With PBEsol, we obtain for Rh<sub>4</sub>Co<sub>5</sub>Ni in P-6m2, no. 187 (under uniaxial strain of +3% in the [11-20] direction, other dimensions fixed) (remark: doubtful) an energy relative to the unstrained structure of 12.85 meV/atom.
Calculations on NpAlGa in P6/mmm, no. 191 ((0001)-plane biaxial strain: +3.6%) with PET-OMat-S (machine-learned potential) yield an energy relative to the unstrained structure of 21.79 meV/atom and a mean in-plane stress (negative in compression) of 4.800 GPa.
Calculations on Cs2SiH6 in Fm-3m (+1% uniaxial strain along [001]) with r²SCAN yield an energy relative to the unstrained structure of 0.072 meV/atom and an applied uniaxial stress (σ > 0 for tension) of 0.208 GPa.
Calculations on In2Ga3AlAs6 in C222 (+3% biaxial strain in the (001) plane) with TM yield an energy relative to the unstrained structure of 12.35 meV/atom and a mean in-plane stress (negative in compression) of 2.550 GPa.